Calculated properties

According to PET-OMat-S (machine-learned potential), monoclinic Ba2CaMgN8 (#5) (remark: doubtful: the cell and its end members may not have kept one structure) has a formation energy referenced to the C2 phases of BaCaN4 and BaMgN4 of 25.07 meV atom⁻¹.